Calculated properties

Formula; Space group; Method; Remark; Result
antimony sulfochloride (SbSCl); C2/m, monoclinic; r2SCAN+D3(BJ); -; volume per atom 25.5 Å3/atom
ordered Ac2Se1.5S0.5Te; Cm, monoclinic; HSE; -; computed bandgap energy 2.67 eV
Ca2PdCuN2; Pmmm, orthorhombic; GGA-PBEsol; doubtful: it relaxed to a cell whose proportions differ from the given one's by over 8%; "wavenumber of the lowest-lying optical phonon at the Brillouin zone centre (negative if imaginary) 87.78 1/cm; electron-phonon coupling constant λ 0.073; mean free path le of conduction electrons at 300 K 28.51 nm"
WVMo2S8; P-6m2; HISS; -; largest local spin magnetic moment μ_spin 1.146 μ_B